Computed values

With DD-PBE0, we obtain for nitrogen substituting for oxygen in amorphous InGaZnO$_4$ with a low density of 4.75 g/cm³ (O site, originally CN = 3 with r(O–In) = 2.11, 2.14, 2.26 Å, E$_C$ − E$_F$ = 0, w.r.t. ½N$_2$ and ½O$_2$) (remark: a learned potential made the glass; not checked against measurements, and a related check on crystals missed; one site in one model) a formation energy in charge state +1 of 6.27 eV and a formation energy in charge state -1 of 3.37 eV.
Calculations on the CH$_2$/Ru(0001) adsorption system with rev-vdW-DF2 (remark: this method missed its lab check) yield a formation energy relative to CH$_4$(g) and H$_2$(g) of 0.40 eV.